DFT results

hexagonal Yb₂Co₁₂P₇ (P6̄) by DFT-r2SCAN => reflectance (450 nm) 49 %, reflectance (550 nm) 52 %, reflectance (633 nm) 52 %, reflectance (650 nm) 53 %
orthorhombic Ti₂Co₇ (Fmmm) by DFT-r2SCAN (remark: metallic, and in good metals electrons carry most of the heat) => bulk over shear modulus 2.29, longitudinal sound speed 6.01 km/s, transverse sound speed 3.16 km/s, mean sound speed 3.53 km/s, Debye temperature 460 K, minimum lattice thermal conductivity 1.3 W/(m K)
orthorhombic KCuF₅ (Immm) by DFT-r2SCAN => electron density of states mass 4.8 m_e, effective density of conduction states at 300 K 2.6e+20 per cm³, distance to the next conduction band of its spin 0.49 eV, hole mass 0.61 m_e, hole density of states mass 3.9 m_e, effective density of valence states at 300 K 1.9e+20 per cm³
tetragonal Y₂ZrSi₂ (P4/mbm) by DFT-r2SCAN => electrons per atom (filled shells, Y 4d) 2.1, band centre from the Fermi level (filled shells, Y 4d) -1.93 eV, electrons per atom (filled shells, Zr 4d) 3.0, band centre from the Fermi level (filled shells, Zr 4d) -1.28 eV, electrons per atom (filled shells, Si 3p) 3.1, band centre from the Fermi level (filled shells, Si 3p) -2.48 eV